We ran r2SCAN molecular dynamics on the recoil ejection of HfF from the surface of fluorinated (-111) surface of monoclinic HfO2 with 18.3 fluorine atoms per square nanometer (kick along the outward normal to the group HfF as a whole, which has 3 Hf-O and 4 Hf-F bonds to the surface and whose Hf lies 1.78 Å below the highest atom, 1.31 nm² cell at 0 K, one trajectory after a recoil of 13.84 eV, the departing fragment being the kicked atoms with any ligands that hung on them, less any that have broken away) and found that its rise of the departing fragment (at 15.17 fs) is 0.55 Å, its rise of the departing fragment (at 31.23 fs) is 1.08 Å, its rise of the departing fragment (at 47.73 fs) is 1.58 Å, its rise of the departing fragment (at 64.85 fs) is 2.03 Å, its rise of the departing fragment (at 85.85 fs) is 2.50 Å and its rise of the departing fragment (at 112.85 fs) is 3.04 Å.